Computed values

Calculations on the etch step (*Si)3SiBr + HF(g) → (*Si)2SiBrF + *SiH (HF breaking the Si-Si back bond) on Br/Si(111) at a coverage of one Br on every top-layer Si atom (A_cell = 1.15 nm²) with transition-state theory on rev-vdW-DF2//r2SCAN+rVV10 (remark: r2SCAN+rVV10 missed its lab check on barriers; a higher saddle may lie on the way; other bonds change too) yield a log10 of the reaction rate per free site in s⁻¹ from the gas phase at 1 Torr and 25 °C of -35.0, a log10 of the reaction rate per free site in s⁻¹ from the gas phase at 1 Torr and 250 °C of -18.8, a log10 of the reaction rate per free site in s⁻¹ from the gas phase at 1 Torr and 600 °C of -10.1, a common logarithm of the rate coefficient in s⁻¹ for crossing the barrier from the adsorbed state at 25 °C of -28.9 and a common logarithm of the rate coefficient in s⁻¹ for crossing the barrier from the adsorbed state at 250 °C of -11.9.

Calculations on the etch step (*N)2(*NH)Si(NH2) + HCl(g) → (*N)2(*NH)SiCl + NH3(g) (HCl replacing NH2) on β-phase Si3N4(0001) with mixed surface termination, 6.0 NH2 plus 6.0 NH per nm² (1.50 nm² slab cell) with transition-state theory on r2SCAN+rVV10 (remark: this method missed its lab check on barriers; a higher saddle may lie on the way; the saddle covers only a later part of the step) yield a log10 of the reaction rate per free site (s⁻¹) from the gas at 1 Torr and 250 °C of -6.6, a log10 of the reaction rate per free site (s⁻¹) from the gas at 1 Torr and 600 °C of -2.9, a log10 of the unimolecular rate constant in s⁻¹ at 25 °C, adsorbed state to transition state of -18.7, a log10 of the unimolecular rate constant in s⁻¹ at 250 °C, adsorbed state to transition state of -5.1 and a log10 of the unimolecular rate constant in s⁻¹ at 600 °C, adsorbed state to transition state of 2.3.

Calculations on the etch step (*Ge)GeH2(OH) + H2O(g) → *GeH + GeH2(OH)2(g) (H2O breaking the last Ge-Ge back bond) on H/Ge(111) at a coverage of one H on every top-layer Ge atom (A_cell = 1.25 nm²) with transition-state theory on r2SCAN+rVV10 (remark: this method missed its lab check on barriers) yield a log10 of the reaction rate per free site in s⁻¹ from the gas phase at 1 Torr and 25 °C of -19.0, a log10 of the reaction rate per free site in s⁻¹ from the gas phase at 1 Torr and 250 °C of -9.9, a log10 of the reaction rate per free site in s⁻¹ from the gas phase at 1 Torr and 600 °C of -4.9, a common logarithm of the rate coefficient in s⁻¹ for crossing the barrier from the adsorbed state at 25 °C of -14.9, a common logarithm of the rate coefficient in s⁻¹ for crossing the barrier from the adsorbed state at 250 °C of -3.7 and a common logarithm of the rate coefficient in s⁻¹ for crossing the barrier from the adsorbed state at 600 °C of 2.2.

Calculations on the reaction Al(CH3)3(g) → Al(CH3)2* + CH3* (dissociative adsorption; Al(CH3)2 goes to the As atom and CH3 to the In atom) at a threefold atom at the trench's edge and the dimer atom that it bears (bare In and bare As) on clean InAs(001)-(2×4)β2 (in-plane supercell area 2.96 nm²) with transition-state theory on r2SCAN+rVV10 (remark: this method missed its lab check on barriers) yield a log10 of the reaction rate per free site in s⁻¹ from the gas at 1 Torr and 700 °C of 4.4, a log10 of the rate coefficient in s⁻¹ for crossing the barrier out of the adsorbed state at 400 °C of 11.9, a log10 of the rate coefficient in s⁻¹ for crossing the barrier out of the adsorbed state at 550 °C of 12.1 and a log10 of the rate coefficient in s⁻¹ for crossing the barrier out of the adsorbed state at 700 °C of 12.2.